Relaxed structures from a DFT study of a Ga dangling bond (backed by three N) near the interface of HfO2 on GaN(0001)

They can include metastable forms and reference structures, such as a clean host or a free molecule. Learned potentials proposed many of the starting structures, and made any amorphous part.

A reaction's end (Ga75H6Hf36N76O73, net moment 1 μB), relaxed in r2SCAN:
266
Lattice="11.4785 0 0 -0.4415 11.47 0 0.3635 -0.1144 23.3649" pbc="T T T"
N 6.716 0.419 0.081
N 8.928 2.599 0.058
N 5.77 3.379 0.07
N 2.558 3.983 0.111
N 10.965 4.73 0.138
N 4.883 6.381 0.118
N 10.254 7.871 0.099
N 0.996 10.255 0.111
N 0.567 1.595 0.153
N 1.837 7.03 0.157
N 7.005 8.635 0.211
N 4.162 9.346 0.211
N 3.659 0.98 0.347
N 8.006 5.637 0.264
N 9.327 10.926 0.32
Ga 4.361 4.567 0.72
Ga 0.552 8.433 0.706
Ga 8.824 9.074 0.718
Ga 8.481 0.844 0.779
Ga 10.715 2.914 0.786
Ga 7.54 3.787 0.772
Ga 1.249 5.264 0.799
Ga 9.831 6.113 0.823
Ga 5.842 10.081 0.843
Ga 2.794 10.597 0.76
Ga 5.385 1.626 0.86
Ga 2.239 2.207 0.883
Ga 6.629 6.856 0.943
Ga 3.551 7.606 0.9
Ga -0.339 11.391 0.972
N 8.464 0.757 2.745
N 7.568 3.81 2.745
N 4.436 4.569 2.716
N 0.509 8.389 2.709
N 8.88 9.131 2.721
N 5.371 1.537 2.792
N 2.261 2.253 2.819
N 10.67 2.998 2.767
N 1.349 5.314 2.762
N 9.771 6.097 2.778
N 6.659 6.85 2.846
N 3.572 7.617 2.821
N 5.82 9.971 2.794
N 2.725 10.664 2.752
N -0.379 11.414 2.871
Ga 6.706 0.271 3.418
Ga 3.601 0.976 3.4
Ga 8.898 2.531 3.398
Ga 5.789 3.329 3.387
Ga 2.687 4.053 3.398
Ga 11.076 4.793 3.405
Ga 8.015 5.581 3.422
Ga 4.881 6.327 3.425
Ga 1.789 7.099 3.4
Ga 10.22 7.889 3.381
Ga 7.128 8.661 3.405
Ga 4.051 9.415 3.401
Ga 0.976 10.137 3.418
Ga 9.305 10.907 3.403
Ga 0.496 1.747 3.451
N 5.796 3.3 5.343
N 6.694 0.233 5.358
N 3.593 0.98 5.352
N 0.49 1.754 5.392
N 8.895 2.518 5.362
N 2.697 4.053 5.358
N 11.085 4.805 5.37
N 8.006 5.58 5.372
N 4.899 6.343 5.369
N 1.805 7.1 5.365
N 10.21 7.874 5.354
N 7.124 8.639 5.364
N 4.037 9.395 5.357
N 0.946 10.148 5.374
N 9.318 10.916 5.36
Ga 8.454 0.73 6
Ga 5.363 1.502 5.964
Ga 2.268 2.259 5.98
Ga 10.652 3.031 6.03
Ga 7.567 3.791 5.988
Ga 4.466 4.561 5.987
Ga 1.369 5.319 6.008
Ga 9.773 6.091 6.005
Ga 6.669 6.856 5.992
Ga 3.574 7.618 5.997
Ga 0.487 8.37 6.017
Ga 8.886 9.138 6.017
Ga 5.798 9.916 5.986
Ga 2.714 10.665 5.991
Ga 11.089 11.428 5.986
N 11.531 -0.029 7.939
N 5.373 1.478 7.904
N 2.27 2.255 7.927
N 7.573 3.777 7.939
N 4.476 4.556 7.93
N 6.662 6.851 7.948
N 5.785 9.907 7.932
N 2.704 10.661 7.938
N 8.453 0.713 7.952
N 10.662 3.031 8.005
N 1.372 5.316 7.977
N 9.766 6.079 7.97
N 3.57 7.612 7.961
N 0.476 8.365 7.98
N 8.884 9.139 7.982
Ga 3.609 0.983 8.534
Ga 5.793 3.258 8.528
Ga 6.682 0.204 8.582
Ga 0.523 1.736 8.597
Ga 8.883 2.488 8.582
Ga 2.72 4.032 8.552
Ga 11.088 4.829 8.645
Ga 7.987 5.573 8.569
Ga 4.895 6.337 8.592
Ga 1.812 7.101 8.61
Ga 10.186 7.851 8.642
Ga 7.096 8.642 8.591
Ga 4.033 9.398 8.592
Ga 0.93 10.169 8.56
Ga 9.344 10.927 8.613
N 6.692 0.187 10.531
N 3.633 0.982 10.457
N 5.795 3.233 10.451
N 2.759 4.014 10.491
N 7.952 5.558 10.512
N 7.053 8.651 10.534
N 4.015 9.404 10.547
N 0.92 10.178 10.496
N 0.556 1.744 10.573
N 8.883 2.463 10.553
N 4.866 6.332 10.561
N 1.795 7.094 10.6
N 10.171 7.832 10.622
N 9.371 10.95 10.58
N 11.102 4.834 10.659
Ga 7.53 3.755 11.046
Ga 2.364 2.242 11.124
Ga 10.662 3.007 11.08
Ga 4.521 4.509 11.137
Ga 6.653 6.869 11.131
Ga 0.462 8.425 11.104
Ga 2.691 10.698 11.088
Ga 8.424 0.657 11.193
Ga 5.384 1.474 11.156
Ga 1.47 5.254 11.161
Ga 3.567 7.642 11.186
Ga 8.821 9.167 11.225
Ga 11.571 -0.039 11.262
Ga 9.664 6.054 11.315
Ga 5.753 9.93 11.275
O 10.586 2.786 12.935
O 7.468 3.578 12.902
O 2.499 10.99 12.876
O 5.357 1.257 12.959
O 2.513 2.324 13.012
O 4.856 4.238 12.957
O 2.124 5.254 12.958
O 6.464 6.902 12.984
O 0.636 8.618 12.984
O 0.314 0.061 13.136
O 8.306 0.587 13.124
O 9.135 5.904 13.071
O 3.42 7.862 13.075
O 5.643 9.908 13.133
H 10.298 8.398 13.448
H 8.662 8.46 13.441
Hf 8.808 2.464 13.921
Hf 1.599 7.046 13.877
Hf 0.704 1.931 13.975
Hf 6.58 5.092 14.087
N 9.476 8.364 14.052
Hf 3.912 0.821 14.159
Hf 5.171 8.027 14.192
Hf 3.454 4.372 14.388
Hf 1.237 10.194 14.369
O 4.789 6.037 14.623
O 11.445 6.027 14.636
H 9.532 9.212 14.615
Hf 6.876 11.086 14.684
Hf 9.451 6.279 14.999
O 6.827 9.01 14.991
O 8.797 4.109 15.069
O 1.849 0.797 15.175
O 1.504 3.418 15.16
O 3.074 10.461 15.192
O 10.453 1.867 15.377
O 2.454 5.934 15.411
O 7.743 1.679 15.549
O 3.985 2.521 15.461
O 1.468 8.29 15.469
O 5.55 0.389 15.564
O 7.456 6.392 15.631
O 6.017 4.102 15.758
O 11.283 10.131 15.796
O 8.569 10.69 15.871
O 4.308 8.381 16.118
Hf 0.706 4.943 16.276
O 9.683 7.9 16.573
Hf 10.714 0.193 16.686
Hf 6.006 2.229 16.709
Hf 7.786 8.779 16.725
O 10.015 5.257 16.781
Hf 9.351 3.166 16.897
Hf 4.188 10.382 16.875
Hf 2.521 2.212 17.037
Hf 2.983 7.131 17.012
O 6.25 10.188 17.136
Hf 0.011 8.597 17.241
O 2.448 4.336 17.307
O 4.633 5.844 17.305
Hf 6.653 5.477 17.422
O 0.764 6.584 17.467
O 0.848 1.213 17.57
O 7.519 3.474 17.597
O 11.391 3.613 17.578
O 3.545 0.511 17.731
O 2.118 8.923 17.865
O 9.788 1.454 18.036
O 6.789 7.521 17.986
O 4.408 2.813 18.121
O 10.662 10.243 18.22
O 6.139 0.934 18.363
O 8.452 5.889 18.737
O 8.212 9.564 18.682
Hf 3.802 4.713 18.801
Hf 10.417 5.679 18.798
O 4.457 9.868 18.876
O 3.049 6.704 19.075
Hf 11.507 2.296 19.187
O 10.667 7.673 19.163
Hf 6.411 10.586 19.172
O 2.063 2.865 19.336
O 5.852 4.858 19.257
Hf 4.349 1.106 19.642
O 10.064 3.789 19.593
Hf 2.884 8.928 19.731
Hf 7.877 7.585 19.77
Hf 9.669 10.491 19.962
O 11.433 0.584 20.312
O 8.387 0.187 20.438
O 2.396 10.733 20.377
O 6.462 8.96 20.491
O 5.55 2.499 20.705
O 5.744 0.06 20.762
O 1.296 5.194 20.847
O 1.42 7.959 20.911
O 3.869 4.694 20.952
O 9.997 5.948 21.035
O 9.078 8.727 20.973
O 4.042 7.906 21.099
Hf 6.122 4.404 21.168
O 6.874 6.459 21.189
O 2.939 1.525 21.287
O 11.615 2.88 21.277
O 7.924 3.447 21.252
Hf 10.894 7.829 21.288
O 11.175 9.879 21.257
Hf 2.084 3.372 21.435
Hf 7.117 1.355 21.507
Hf 2.658 6.449 21.462
Hf 1.457 -0.046 21.611
Hf 9.961 3.982 21.637
Hf 5.775 8.042 22.089
H 8.262 5.766 22.639
H 3.983 0.972 22.694
H 9.795 10.814 22.674

A reaction's end (Ga75H6Hf36N76O73, net moment 1 μB), relaxed in r2SCAN:
266
Lattice="11.4785 0 0 -0.4415 11.47 0 0.3635 -0.1144 23.3649" pbc="T T T"
N 6.713 0.417 0.076
N 8.942 2.601 0.073
N 5.764 3.375 0.076
N 2.555 3.972 0.106
N 10.974 4.726 0.133
N 4.885 6.372 0.12
N 1.829 7.02 0.123
N 10.247 7.868 0.088
N 0.99 10.251 0.1
N 0.56 1.59 0.17
N 6.994 8.629 0.205
N 4.157 9.341 0.208
N 8.005 5.633 0.264
N 9.323 10.924 0.311
N 3.664 0.973 0.368
Ga 4.357 4.564 0.718
Ga 0.552 8.425 0.688
Ga 8.813 9.073 0.706
Ga 8.478 0.844 0.773
Ga 10.726 2.916 0.804
Ga 7.537 3.786 0.771
Ga 1.254 5.263 0.788
Ga 9.832 6.106 0.815
Ga 5.834 10.075 0.833
Ga 2.791 10.592 0.758
Ga 5.387 1.624 0.865
Ga 2.237 2.199 0.885
Ga 6.627 6.853 0.942
Ga 3.54 7.6 0.88
Ga -0.344 11.386 0.973
N 8.463 0.767 2.742
N 7.567 3.82 2.745
N 4.434 4.577 2.716
N 0.507 8.395 2.697
N 8.877 9.139 2.713
N 5.373 1.545 2.797
N 2.26 2.261 2.823
N 10.671 3.01 2.778
N 1.35 5.322 2.755
N 9.771 6.106 2.771
N 6.658 6.858 2.846
N 3.568 7.623 2.809
N 5.819 9.978 2.79
N 2.722 10.669 2.752
N -0.381 11.418 2.872
Ga 6.706 0.277 3.416
Ga 3.601 0.982 3.396
Ga 8.896 2.542 3.396
Ga 5.789 3.34 3.386
Ga 2.686 4.064 3.396
Ga 11.078 4.808 3.403
Ga 8.016 5.593 3.421
Ga 4.878 6.338 3.421
Ga 1.788 7.108 3.393
Ga 10.218 7.899 3.372
Ga 7.126 8.67 3.401
Ga 4.049 9.42 3.394
Ga 0.974 10.141 3.415
Ga 9.302 10.915 3.399
Ga 0.496 1.753 3.451
N 3.594 0.998 5.349
N 5.797 3.322 5.342
N 10.209 7.895 5.348
N 6.695 0.249 5.36
N 0.49 1.771 5.393
N 8.894 2.541 5.362
N 2.696 4.075 5.357
N 11.085 4.832 5.37
N 8.008 5.605 5.375
N 4.901 6.364 5.368
N 1.804 7.12 5.361
N 7.125 8.657 5.361
N 4.039 9.411 5.354
N 0.945 10.165 5.372
N 9.318 10.935 5.357
Ga 11.53 -0.024 5.984
Ga 8.456 0.752 5.995
Ga 5.364 1.523 5.957
Ga 2.269 2.28 5.972
Ga 10.655 3.057 6.02
Ga 7.567 3.819 5.985
Ga 4.465 4.583 5.984
Ga 1.369 5.341 6.009
Ga 9.775 6.118 6.01
Ga 6.669 6.879 5.997
Ga 3.572 7.636 5.995
Ga 0.486 8.389 6.014
Ga 8.885 9.159 6.012
Ga 5.8 9.93 5.987
Ga 2.715 10.683 5.984
N 11.532 -0.001 7.941
N 8.458 0.748 7.947
N 5.373 1.511 7.898
N 2.273 2.286 7.918
N 7.576 3.822 7.936
N 4.477 4.589 7.927
N 5.791 9.925 7.938
N 2.707 10.688 7.931
N 10.668 3.072 7.993
N 1.372 5.346 7.981
N 9.771 6.124 7.982
N 6.663 6.886 7.96
N 3.566 7.636 7.961
N 0.475 8.393 7.978
N 8.882 9.173 7.977
Ga 3.607 1.012 8.523
Ga 5.796 3.293 8.519
Ga 6.683 0.233 8.562
Ga 0.525 1.773 8.579
Ga 8.889 2.533 8.559
Ga 2.722 4.062 8.55
Ga 11.087 4.867 8.65
Ga 7.994 5.616 8.583
Ga 4.894 6.367 8.596
Ga 1.807 7.132 8.616
Ga 7.11 8.671 8.614
Ga 4.031 9.421 8.583
Ga 0.934 10.193 8.555
Ga 9.341 10.956 8.608
Ga 10.186 7.903 8.653
N 3.627 1.017 10.446
N 5.804 3.277 10.442
N 6.696 0.22 10.505
N 8.896 2.528 10.518
N 2.763 4.048 10.489
N 7.972 5.617 10.535
N 4.013 9.428 10.539
N 0.928 10.207 10.493
N 0.555 1.79 10.554
N 4.866 6.371 10.567
N 1.781 7.13 10.605
N 10.162 7.928 10.631
N 7.095 8.688 10.569
N 9.361 10.985 10.578
N 11.096 4.889 10.677
Ga 7.54 3.806 11.029
Ga 8.429 0.741 11.138
Ga 5.385 1.511 11.121
Ga 2.362 2.277 11.128
Ga 10.667 3.052 11.084
Ga 4.526 4.543 11.143
Ga 0.459 8.468 11.149
Ga 2.698 10.733 11.083
Ga 11.572 0.005 11.196
Ga 1.474 5.286 11.163
Ga 6.65 6.907 11.158
Ga 3.552 7.671 11.195
Ga 5.754 9.956 11.232
Ga 9.682 6.157 11.322
Ga 8.833 9.232 11.262
O 5.357 1.293 12.913
O 10.62 2.803 12.936
O 7.53 3.706 12.88
O 2.512 11.006 12.872
O 8.292 0.775 13.038
O 2.489 2.364 13.011
O 4.855 4.255 12.962
O 2.12 5.258 12.965
O 6.417 6.917 13.003
O 0.607 8.622 13.027
O 0.352 0.044 13.084
O 9.216 6.357 13.096
O 3.36 7.875 13.08
O 5.653 9.899 13.087
N 8.585 9.537 13.156
H 8.336 8.615 13.507
H 9.493 9.744 13.569
Hf 1.524 7.014 13.897
Hf 0.726 1.96 14.025
Hf 8.83 2.552 13.95
Hf 6.556 5.114 14.118
Hf 3.979 0.804 14.161
Hf 5.083 8.012 14.213
H 10.812 0.144 14.311
Hf 3.448 4.365 14.393
Hf 1.311 10.157 14.391
Hf 7.024 10.923 14.41
O 4.742 6.051 14.641
O 11.428 5.946 14.657
O 8.716 4.259 15.023
Hf 9.433 6.232 15.049
O 6.702 8.972 15.046
O 1.902 0.77 15.137
O 1.549 3.395 15.211
O 3.173 10.43 15.159
O 10.478 2.124 15.438
O 2.426 5.909 15.434
O 5.697 0.361 15.487
O 4.02 2.491 15.45
O 1.498 8.264 15.485
O 7.869 1.826 15.615
O 7.42 6.431 15.645
O 5.989 4.103 15.752
O -0.103 10.142 15.831
O 8.528 10.683 15.859
O 9.683 7.954 16.248
O 4.274 8.379 16.173
Hf 0.7 4.918 16.318
Hf 10.686 0.201 16.581
Hf 6.036 2.195 16.675
Hf 7.766 8.772 16.703
O 9.995 5.224 16.805
Hf 9.299 3.153 16.941
Hf 4.295 10.422 16.854
Hf 2.544 2.192 17.039
Hf 2.952 7.134 17.026
Hf -0.02 8.596 17.234
O 6.276 10.111 17.223
O 4.619 5.834 17.308
O 2.433 4.318 17.359
Hf 6.638 5.462 17.432
O 0.819 1.25 17.499
O 0.714 6.568 17.487
O 7.463 3.465 17.625
O 3.55 0.489 17.679
O 11.399 3.704 17.727
O 1.983 8.872 17.918
O 9.798 1.457 18.014
O 6.827 7.481 17.992
O 4.438 2.815 18.1
O 10.602 10.257 18.162
O 6.078 0.863 18.312
O 8.216 9.511 18.694
Hf 3.812 4.708 18.804
Hf 10.438 5.585 18.846
O 8.46 5.811 18.761
O 4.413 9.835 18.854
O 3.066 6.712 19.086
O 10.49 7.651 19.106
Hf 11.509 2.251 19.177
Hf 6.39 10.533 19.208
O 2.159 2.661 19.323
O 5.849 4.872 19.27
Hf 4.308 1.135 19.606
O 10.002 3.689 19.639
Hf 7.926 7.547 19.744
Hf 2.85 8.938 19.726
Hf 9.65 10.465 19.939
O 11.388 0.567 20.324
O 2.343 10.744 20.337
O 8.358 0.16 20.423
O 6.447 8.902 20.47
O 5.703 0.054 20.746
O 5.537 2.494 20.677
O 1.36 5.108 20.672
O 1.357 7.897 20.86
O 3.889 4.68 20.966
O 10.055 5.893 21.039
O 9.05 8.727 21.009
O 3.998 7.912 21.129
Hf 6.129 4.398 21.173
O 6.9 6.435 21.199
O 11.179 9.854 21.215
O 11.659 2.869 21.271
O 7.907 3.407 21.277
Hf 10.849 7.821 21.289
O 2.951 1.481 21.36
Hf 2.129 3.332 21.424
Hf 2.63 6.426 21.4
Hf 7.082 1.332 21.49
Hf 1.434 -0.052 21.61
Hf 9.962 3.918 21.657
Hf 5.769 8.006 22.075
H 8.254 5.757 22.638
H 3.976 0.963 22.714
H 9.785 10.817 22.664

A reaction's end (Ga75H6Hf36N76O73, net moment 1 μB), relaxed in r2SCAN:
266
Lattice="11.4785 0 0 -0.4415 11.47 0 0.3635 -0.1144 23.3649" pbc="T T T"
N 6.72 0.426 0.066
N 8.949 2.607 0.051
N 5.779 3.385 0.058
N 2.563 3.981 0.099
N 10.978 4.728 0.119
N 4.892 6.384 0.099
N 1.833 7.028 0.128
N 10.253 7.878 0.087
N 1 10.256 0.097
N 0.576 1.593 0.151
N 7.003 8.641 0.193
N 4.167 9.349 0.199
N 8.013 5.641 0.252
N 9.33 10.931 0.311
N 3.674 0.981 0.357
Ga 4.371 4.573 0.716
Ga 0.558 8.434 0.702
Ga 8.817 9.083 0.72
Ga 8.485 0.851 0.773
Ga 10.732 2.915 0.798
Ga 7.55 3.792 0.77
Ga 1.258 5.265 0.794
Ga 9.837 6.11 0.815
Ga 5.843 10.084 0.838
Ga 2.803 10.598 0.763
Ga 5.397 1.633 0.863
Ga 2.248 2.202 0.888
Ga 6.634 6.863 0.935
Ga 3.555 7.607 0.885
Ga -0.337 11.393 0.973
N 8.471 0.766 2.739
N 7.578 3.818 2.739
N 4.446 4.576 2.709
N 0.516 8.396 2.699
N 8.884 9.139 2.716
N 5.383 1.545 2.793
N 2.271 2.259 2.82
N 10.68 3.004 2.768
N 1.358 5.319 2.752
N 9.78 6.103 2.767
N 6.667 6.859 2.839
N 3.58 7.622 2.809
N 5.828 9.979 2.789
N 2.733 10.669 2.75
N -0.372 11.419 2.869
Ga 6.715 0.277 3.423
Ga 3.613 0.981 3.403
Ga 8.905 2.538 3.402
Ga 5.8 3.338 3.391
Ga 2.699 4.061 3.398
Ga 11.086 4.801 3.405
Ga 8.022 5.59 3.422
Ga 4.891 6.335 3.425
Ga 1.799 7.106 3.395
Ga 10.227 7.896 3.377
Ga 7.133 8.668 3.409
Ga 4.06 9.42 3.402
Ga 0.985 10.143 3.419
Ga 9.311 10.916 3.405
Ga 0.506 1.752 3.456
N 5.81 3.311 5.348
N 6.705 0.24 5.368
N 3.607 0.99 5.356
N 0.502 1.761 5.396
N 8.903 2.529 5.367
N 2.71 4.064 5.358
N 11.095 4.814 5.369
N 8.015 5.592 5.375
N 4.916 6.353 5.373
N 1.819 7.109 5.359
N 10.22 7.885 5.351
N 7.135 8.649 5.369
N 4.051 9.405 5.361
N 0.958 10.16 5.374
N 9.328 10.928 5.364
Ga 8.464 0.742 6.009
Ga 5.376 1.513 5.971
Ga 2.28 2.269 5.981
Ga 10.662 3.04 6.031
Ga 7.578 3.806 5.997
Ga 4.478 4.572 5.992
Ga 1.38 5.329 6.006
Ga 9.783 6.101 6.003
Ga 6.683 6.869 6.008
Ga 3.587 7.627 5.998
Ga 0.501 8.381 6.008
Ga 8.895 9.15 6.02
Ga 5.811 9.922 6
Ga 2.727 10.675 5.995
Ga 11.1 11.438 5.992
N 5.387 1.495 7.917
N 2.283 2.268 7.931
N 4.491 4.57 7.94
N 2.72 10.676 7.948
N 11.542 -0.016 7.953
N 8.463 0.727 7.97
N 10.67 3.041 8.011
N 7.587 3.8 7.955
N 1.382 5.329 7.979
N 9.778 6.093 7.971
N 6.68 6.872 7.98
N 3.586 7.625 7.967
N 0.497 8.38 7.971
N 8.895 9.156 7.995
N 5.804 9.914 7.958
Ga 3.621 1 8.539
Ga 5.809 3.275 8.54
Ga 6.691 0.218 8.594
Ga 0.536 1.753 8.597
Ga 8.892 2.505 8.591
Ga 2.73 4.047 8.551
Ga 11.097 4.84 8.643
Ga 8.009 5.592 8.594
Ga 4.907 6.351 8.6
Ga 1.827 7.114 8.605
Ga 10.212 7.866 8.616
Ga 7.117 8.66 8.627
Ga 4.045 9.408 8.6
Ga 0.945 10.179 8.561
Ga 9.356 10.944 8.619
N 3.644 1.005 10.469
N 5.817 3.255 10.473
N 2.767 4.033 10.495
N 0.937 10.188 10.505
N 6.696 0.2 10.552
N 0.568 1.76 10.585
N 8.888 2.473 10.575
N 7.989 5.586 10.558
N 4.885 6.354 10.578
N 1.808 7.107 10.601
N 10.206 7.859 10.59
N 7.11 8.682 10.616
N 4.035 9.415 10.565
N 9.378 10.95 10.61
N 11.103 4.849 10.67
Ga 2.373 2.265 11.133
Ga 10.67 3.021 11.085
Ga 7.55 3.78 11.069
Ga 4.527 4.526 11.132
Ga 1.467 5.27 11.149
Ga 0.489 8.434 11.116
Ga 8.898 9.157 11.142
Ga 2.708 10.716 11.085
Ga 8.428 0.673 11.197
Ga 5.391 1.497 11.169
Ga 6.667 6.882 11.157
Ga 3.57 7.654 11.198
Ga 11.596 -0.019 11.253
Ga 9.712 6.106 11.323
Ga 5.755 9.954 11.303
O 10.573 2.781 12.942
O 7.521 3.674 12.948
O 2.477 11.024 12.871
O 5.352 1.287 12.977
O 2.507 2.364 13.038
O 4.813 4.219 12.964
O 2.083 5.248 12.961
O 6.428 6.915 13.008
O 0.572 8.609 13.015
O 0.279 0.047 13.143
O 9.263 6.31 13.11
O 3.37 7.879 13.091
N 9.141 9.225 13.12
O 8.308 0.552 13.153
O 5.622 9.933 13.171
H 9.941 8.635 13.345
H 9.37 10.162 13.454
H 8.327 8.873 13.635
Hf 8.802 2.44 13.925
Hf 1.531 7.022 13.887
Hf 0.681 1.922 13.989
Hf 6.433 5.106 14.097
Hf 3.893 0.845 14.163
Hf 5.122 8.049 14.19
Hf 3.351 4.336 14.357
Hf 1.239 10.182 14.353
O 4.702 6.048 14.617
O 11.441 5.963 14.699
Hf 6.839 11.106 14.749
O 6.879 8.971 14.947
O 8.969 4.069 15.086
Hf 9.438 6.125 15.054
O 1.834 0.78 15.166
O 1.48 3.403 15.189
O 3.081 10.456 15.173
O 10.453 1.811 15.371
O 2.417 5.905 15.433
O 3.948 2.538 15.479
O 1.476 8.265 15.477
O 5.517 0.436 15.57
O 7.737 1.686 15.556
O 7.444 6.304 15.597
O 6.021 4.097 15.781
O 11.297 10.111 15.779
O 8.568 10.706 15.868
O 4.312 8.394 16.112
O 9.689 7.906 16.235
Hf 0.706 4.926 16.344
Hf 10.748 0.165 16.679
Hf 5.979 2.245 16.725
Hf 7.843 8.817 16.67
Hf 9.372 3.108 16.944
O 10.014 5.216 16.897
Hf 4.177 10.412 16.863
Hf 2.995 7.137 16.988
Hf 2.493 2.22 17.077
O 6.25 10.216 17.052
Hf 0.005 8.573 17.2
O 4.657 5.861 17.301
O 2.434 4.355 17.375
Hf 6.678 5.464 17.436
O 11.439 3.49 17.535
O 0.718 6.584 17.525
O 0.863 1.125 17.588
O 7.532 3.458 17.603
O 3.547 0.523 17.726
O 6.865 7.524 17.916
O 2.06 8.916 17.853
O 9.798 1.395 18.052
O 4.422 2.84 18.119
O 10.644 10.19 18.195
O 6.115 0.922 18.349
O 8.193 9.587 18.653
Hf 3.829 4.754 18.81
O 8.424 5.844 18.802
O 4.454 9.805 18.822
Hf 10.399 5.672 18.873
O 3.078 6.74 19.05
O 10.462 7.692 19.111
Hf 6.384 10.583 19.143
Hf 11.529 2.247 19.195
O 2.121 2.703 19.311
O 5.865 4.867 19.262
Hf 4.314 1.163 19.641
O 10.079 3.737 19.578
Hf 7.89 7.608 19.731
Hf 2.864 8.929 19.71
Hf 9.651 10.487 19.945
O 11.4 0.569 20.331
O 8.357 0.17 20.419
O 6.437 8.946 20.446
O 2.376 10.729 20.357
O 5.711 0.06 20.729
O 5.543 2.513 20.696
O 1.374 5.125 20.707
O 1.359 7.9 20.835
O 3.9 4.707 20.959
O 9.043 8.754 20.992
O 10.067 5.913 21.05
O 4.003 7.92 21.113
O 7.932 3.429 21.243
Hf 6.148 4.419 21.183
O 6.892 6.472 21.175
O 11.178 9.87 21.232
O 2.956 1.504 21.327
O 11.656 2.872 21.267
Hf 10.851 7.849 21.307
Hf 2.124 3.356 21.446
Hf 2.639 6.446 21.433
Hf 7.093 1.342 21.489
Hf 1.456 -0.056 21.621
Hf 9.979 3.932 21.648
Hf 5.775 8.042 22.072
H 8.273 5.77 22.627
H 3.994 0.968 22.704
H 9.793 10.821 22.664
